- hexagonal BaCo2Al9 (P6/mmm, No. 191): r²SCAN reflectance (450 nm) 54 %, reflectance (550 nm) 59 %, reflectance (633 nm) 60 %, reflectance (650 nm) 60 %